First-principles data

At the rigid-ion Morse (force field) level, O<sub>9</sub>Sr<sub>3</sub>Ti<sub>2</sub>Zr in P4/mmm, No. 123 (remark: without LO-TO splitting) shows a highest zone-center phonon frequency of 1021 cm-1.

At the DFT (PBEsol) level, HZO in P-4m2, No. 115 (-1.5% biaxial strain in the (001) plane) shows an energy relative to the unstrained cell of 9.660 meV/atom and a mean in-plane stress, positive in tension of -9.265 GPa.

According to DFT (PBE), L10 CoPt in P4/mmm, No. 123 (spins alternating (110) planes) has a density of 15.78 g/cm³ and a mean distance to the nearest neighbour of 2.649 Å. In the lab, CoPt (phase not stated) shows a density of 15.7 g/cm³ (X-ray density).

According to DFT (PBEsol), chromium tantalate in I4<sub>1</sub>md, No. 109 (+3% biaxial strain in the (001) plane) has a net magnetic moment of 0.50 μB/atom.